Simulation summary

crystal  space group  case  method  remark  result
TiNiSi  F-43m  -  PBEsol  without LO-TO splitting  highest-frequency Γ mode without LO–TO splitting 344 cm⁻¹
PdAsSe  P2₁3  on the lattice of NiAsSe  HSE06  -  theoretical Eg 0.0 eV
HgZnS₂  P3m1  -  PBE  -  direction-averaged hole mass mh (harmonic mean) 0.171 m0
Li₃As  P6₃/mmc  on the lattice of Li3P  TASK  -  theoretical Eg 1.5 eV